{"formula": "Mn3TiS6", "sg": "R3", "xc": "DFT-r2SCAN", "remark": "metallic, and in good metals electrons carry most of the heat", "bulk over shear modulus": 2.57, "longitudinal sound speed [km/s]": 5.91, "transverse sound speed [km/s]": 2.99, "mean sound speed [km/s]": 3.36, "Debye temperature [K]": 379, "minimum lattice thermal conductivity [W/(m K)]": 0.95}
{"formula": "arsenopyrite-type RuSbTe", "sg": "#14", "xc": "DFT-r2SCAN", "bulk over shear modulus": 1.46, "longitudinal sound speed [km/s]": 5.10, "transverse sound speed [km/s]": 3.05, "mean sound speed [km/s]": 3.37, "Debye temperature [K]": 357, "minimum lattice thermal conductivity [W/(m K)]": 0.79}
{"formula": "Na₅TaO₅", "sg": "#15", "xc": "DFT-r2SCAN", "bulk over shear modulus": 1.93, "longitudinal sound speed [km/s]": 5.05, "transverse sound speed [km/s]": 2.79, "mean sound speed [km/s]": 3.11, "Debye temperature [K]": 385, "minimum lattice thermal conductivity [W/(m K)]": 1.0}
{"formula": "Ti₂PtCu", "sg": "#123", "xc": "DFT-r2SCAN", "remark": "metallic, and in good metals electrons carry most of the heat", "bulk over shear modulus": 2.78, "longitudinal sound speed [km/s]": 4.95, "transverse sound speed [km/s]": 2.44, "mean sound speed [km/s]": 2.74, "Debye temperature [K]": 332, "minimum lattice thermal conductivity [W/(m K)]": 0.91}
{"formula": "Na₅WO₄N", "sg": "#36", "xc": "DFT-r2SCAN", "bulk over shear modulus": 1.68, "longitudinal sound speed [km/s]": 5.22, "transverse sound speed [km/s]": 3.01, "mean sound speed [km/s]": 3.34, "Debye temperature [K]": 417, "minimum lattice thermal conductivity [W/(m K)]": 1.1}
{"formula": "Sr2YMn3O8", "sg": "P4/mmm", "xc": "r2SCAN+U", "remark": "metallic, and in good metals electrons carry most of the heat", "bulk over shear modulus": 1.83, "longitudinal sound speed [km/s]": 6.78, "transverse sound speed [km/s]": 3.81, "mean sound speed [km/s]": 4.24, "Debye temperature [K]": 548, "minimum lattice thermal conductivity [W/(m K)]": 1.5}
{"formula": "Sr2YGaCr2O7", "sg": "Ima2", "xc": "r2SCAN+U", "bulk over shear modulus": 1.63, "longitudinal sound speed [km/s]": 6.17, "transverse sound speed [km/s]": 3.59, "mean sound speed [km/s]": 3.98, "Debye temperature [K]": 500, "minimum lattice thermal conductivity [W/(m K)]": 1.3}
{"formula": "Ca₅Mn₄O₉", "sg": "#8", "xc": "r2SCAN+U", "bulk over shear modulus": 1.91, "longitudinal sound speed [km/s]": 7.32, "transverse sound speed [km/s]": 4.06, "mean sound speed [km/s]": 4.52, "Debye temperature [K]": 580, "minimum lattice thermal conductivity [W/(m K)]": 1.6}
{"formula": "Sm2BiO2", "sg": "I4/mmm", "xc": "DFT-r2SCAN", "remark": "metallic, and in good metals electrons carry most of the heat", "bulk over shear modulus": 2.08, "longitudinal sound speed [km/s]": 3.77, "transverse sound speed [km/s]": 2.04, "mean sound speed [km/s]": 2.28, "Debye temperature [K]": 244, "minimum lattice thermal conductivity [W/(m K)]": 0.57}
{"formula": "Ge3SiO8", "sg": "P3221", "xc": "DFT-r2SCAN", "bulk over shear modulus": 1.37, "longitudinal sound speed [km/s]": 4.65, "transverse sound speed [km/s]": 2.82, "mean sound speed [km/s]": 3.12, "Debye temperature [K]": 392, "minimum lattice thermal conductivity [W/(m K)]": 1.0}
{"formula": "Dy(OH)2Cl", "sg": "P21/m", "xc": "r2SCAN+rVV10", "bulk over shear modulus": 2.01, "longitudinal sound speed [km/s]": 4.11, "transverse sound speed [km/s]": 2.24, "mean sound speed [km/s]": 2.50, "Debye temperature [K]": 330, "minimum lattice thermal conductivity [W/(m K)]": 0.94}
{"formula": "Ba₈IrF₂", "sg": "#12", "xc": "r2SCAN+rVV10", "remark": "metallic, and in good metals electrons carry most of the heat", "bulk over shear modulus": 2.02, "longitudinal sound speed [km/s]": 2.17, "transverse sound speed [km/s]": 1.19, "mean sound speed [km/s]": 1.32, "Debye temperature [K]": 108, "minimum lattice thermal conductivity [W/(m K)]": 0.19}
{"formula": "Cu5AlGe", "sg": "P4/mmm", "xc": "DFT-r2SCAN", "remark": "metallic, and in good metals electrons carry most of the heat", "bulk over shear modulus": 3.05, "longitudinal sound speed [km/s]": 5.03, "transverse sound speed [km/s]": 2.40, "mean sound speed [km/s]": 2.70, "Debye temperature [K]": 340, "minimum lattice thermal conductivity [W/(m K)]": 0.98}
{"formula": "Y₂RuPt₃Ga₄", "sg": "#115", "xc": "DFT-r2SCAN", "remark": "metallic, and in good metals electrons carry most of the heat", "bulk over shear modulus": 4.32, "longitudinal sound speed [km/s]": 4.21, "transverse sound speed [km/s]": 1.77, "mean sound speed [km/s]": 2.00, "Debye temperature [K]": 226, "minimum lattice thermal conductivity [W/(m K)]": 0.62}
{"formula": "Hf₂RhAl₃", "sg": "#194", "xc": "DFT-r2SCAN", "remark": "metallic, and in good metals electrons carry most of the heat", "bulk over shear modulus": 1.57, "longitudinal sound speed [km/s]": 5.55, "transverse sound speed [km/s]": 3.25, "mean sound speed [km/s]": 3.61, "Debye temperature [K]": 421, "minimum lattice thermal conductivity [W/(m K)]": 1.0}
{"formula": "Gd₂V₂O₇", "sg": "#227", "xc": "r2SCAN+U", "bulk over shear modulus": 2.27, "longitudinal sound speed [km/s]": 6.88, "transverse sound speed [km/s]": 3.62, "mean sound speed [km/s]": 4.05, "Debye temperature [K]": 532, "minimum lattice thermal conductivity [W/(m K)]": 1.5}